Calculated properties

calcium bromide chloride (space group P2/m), 1:1 superlattice by r2SCAN -> mean distance from Cl to its 3 nearest neighbours 2.754 Å, mean distance from Br to its 3 nearest neighbours 2.893 Å